DFT results

When an H atom (neighbours Ga at 1.68 Å (which has 3 O), In at 1.92 Å (4 O); nearest O at 2.67 and 2.71 Å) at an O vacancy holding one H (charge 0; as H on metal; the missing O was bonded to 3 In and 1 Ga; nearest metals In at 1.9 Å, Zn at 2.1 Å, In at 2.3 Å, Ga at 3.0 Å and Ga at 3.5 Å) in low-density a-InGaZnO4 (ρ = 5.53 g/cm³) is calculated with r²SCAN (remark: a learned potential made the glass; this form is never the stable one in HSE06), the atomic s spin population ρ_s in the PAW sphere is 0.002 electrons. We ran r²SCAN on an O atom (neighbours Zn at 1.91 Å (which has 4 O), Zn at 1.92 Å (4 O), Zn at 2.01 Å (4 O), Zn at 2.02 Å (5 O); 2.46 Å from the defect) at interstitial H (charge 0; as H on metal; nearest metals Zn at 1.8 Å, In at 2.0 Å, Zn at 3.1 Å, In at 3.1 Å and Zn at 3.1 Å) in amorphous In-Ga-Zn-O (In:Ga:Zn = 4:2:3) (remark: a learned potential made the glass; the structure isn't a minimum in HSE06; this form is never the stable one in HSE06) and found that its isotropic hyperfine interaction constant of the ¹⁷O nucleus is -23.4 MHz, its ¹⁷O hyperfine principal value (smallest in magnitude) is -8.5 MHz, its oxygen-17 principal hyperfine parameter A of intermediate magnitude is -8.7 MHz and its principal value of A(¹⁷O) with the largest magnitude is -53.0 MHz. We ran harmonic transition-state theory on optB88-vdW//rev-vdW-DF2 on the dissociation step *CH3NH → *CH3 + *NH on the (110) facet of CoSi2 terminated by both Co and Si (remark: the same calculation in rev-vdW-DF2 missed its lab check on barriers) and found that its log₁₀ of the forward rate constant k_f (s⁻¹) at 200 °C is -8.3, its log₁₀ of the forward rate constant k_f (s⁻¹) at 300 °C is -4.5, its log₁₀ of the forward rate constant k_f (s⁻¹) at 400 °C is -1.8 and its log10 k_b (s⁻¹ per site, unit coverages) at 300 °C is -8.5. We ran r2SCAN-D4//ωB97X-D3(BJ) (ωB97X-V for some structures) on the product complex of the gas-phase ligand exchange MoOCl4 + AlH3 → MoH(O)Cl3 + AlH2Cl (singlet) (remark: not checked against measurements) and found that its relative enthalpy ΔH at 298 K (isolated reactants taken as zero) is -185.2 kJ/mol. When the reaction C2H5O* + H2O → EtOH + OH* at a full inhibitor layer of ethanol (bound by EtOH → C2H5O* + ½ H2; 4.7 per nm²) on clean (111) facet of Cu (1.48 nm² cell) is calculated with r2SCAN+rVV10, the Bader net atomic charge of the reacting H at the saddle point is 0.65 e. When SiMe3Cl adsorbed on hydroxylated rutile SnO2(110), with 4.7 terminal OH and 4.7 bridging OH per nm² (coverage 0.78 per nm², intact) is calculated with rev-vdW-DF2//r2SCAN+rVV10 (remark: not checked against measurements; depends on the slab's thickness), the adsorption energy E_ads (negative = exothermic) is -0.39 eV. When the band of the antisymmetric Mo-O stretch of O bonded to Mo (one mode per cell) at the reacting site after the step Si-H* + MoO2Cl2 → Si-MoO2Cl* + HCl on H/Si(110) at 1 ML coverage (one H atop each surface Si) (1.3 nm² cell) is calculated with rev-vdW-DF2 (remark: not checked against measurements; the product may have lower forms), the per-cell infrared absorption intensity for light polarized normal to the surface is 2.1 km/mol. When a Ga atom (with a share of the trapped electrons; neighbours O at 1.88, 1.96 and 2.02 Å; nearest metal Ga at 2.51 Å; 1.89 Å from the defect) at an O vacancy (charge 0; the missing O was bonded to 3 Ga; nearest metals Ga at 1.2 Å, Ga at 1.9 Å, Ga at 2.5 Å, Ga at 3.3 Å and Ga at 3.4 Å) in amorphous Ga2O3 is calculated with r²SCAN (remark: such values missed their lab check; a learned potential made the glass; includes a lasting rearrangement of the glass; the sign means little, as η is near 1), the ⁷¹Ga C_Q is 30.0 MHz and the EFG asymmetry parameter η is 0.97. When hexafluoroacetylacetone (enol) adsorbed on bare cubic TaN(100), distorted (coverage 0.65 per nm², intact) is calculated with rev-vdW-DF2 (remark: the thin slab distorts; the surface is metastable, as it has a lower form), the shortest bond length between an O atom of the adsorbate and an Ta atom of the surface is 2.11 Å. We ran transition-state theory on r2SCAN+rVV10 with RPBE's prefactor on a single copper adatom at the B-type step edge, with its triangular microfacet, on cobalt (0001) (remark: this method missed its lab check on barriers) and found that its step-down hop rate per path at 25 °C is 3200 s⁻¹, its step-down hop rate per path at 100 °C is 180000 s⁻¹, its step-down hop rate per path at 250 °C is 1.8e+07 s⁻¹ and its step-down hop rate per path at 400 °C is 2.2e+08 s⁻¹. We ran HSE06 on the I adatom defect in free-standing monolayer MoS2 (2H phase) (remark: not checked against measurements) and found that its ΔE_f (q = 0, solid I reference) is 0.88 eV. We ran r2SCAN+rVV10 on vacancy-compensated Ca-doped Pca2₁ Hf0.5Zr0.5O2, Ca on 6.25% of cation sites and vacancies on 3.12% of O sites ((111) film at 0% biaxial strain, one quasi-random Hf15Zr15Ca2O62 cell) and found that its Ca effective coordination number is 5.9, its mean bond length around Ca is 2.309 Å, its Hf effective coordination number is 6.6, its mean bond length around Hf is 2.125 Å, its Zr effective coordination number is 6.5 and its mean bond length around Zr is 2.139 Å.